Simulation summary

Crystal & Case & Method & Remark & Relaxation volume for q = +3, E_F at the VBM [Å³] & ΔV_rel (q = +3, E_F = E_C) [Å³] & Formation energy shift per percent of tensile biaxial (001) strain, q = +3, at E_F = E_V [meV/%] & Formation energy strain slope, uniaxial tension ∥ [100], q = +3, E_F − E_VBM = 0 [meV/%] \\
\hline
m-hafnia & nearest-neighbor Y_{Hf}–S_{O} pair, ground-state structure at each charge state q & DFT-r2SCAN & not checked against measurements & 18.3 & 20.9 & -313 & -154 \\